At the ωB97X level, niobium replacing antimony (NbSb) in CuSbS [Pnma, #62] (substituted fraction x = 1/8) (remark: doubtful: the moment doesn't fit the electron count, so bands are partly filled on this k-mesh) shows a calculated HOMO-LUMO energy gap ΔE$_{HL}$ of 0.000 eV, a net spin magnetization integrated over the cell of 1.5 Bohr magnetons and a maximum spin magnetic moment on a single atom of 1.380 Bohr magnetons.

At the DD-RSH-CAM level, Sb substituting for Ca in LiCa4B3N6 [Im-3m] (12.5% Sb) shows a calculated HOMO-LUMO energy gap ΔE$_{HL}$ of 0.000 eV.

According to HSE, tungsten replacing silver (WAg) (site 2 of 2) in Ag$_3$AsS$_4$ [Pmn2$_1$, #31] (substituted fraction x = 1/12) has a calculated HOMO-LUMO energy gap ΔE$_{HL}$ of 0.000 eV.

According to HSE, sodium replacing calcium (NaCa) (site 2 of 3) in Ca$_3$Gd$_4$O$_9$ [R3, #146] (substituted fraction x = 1/6) has a calculated HOMO-LUMO energy gap ΔE$_{HL}$ of 0.097 eV.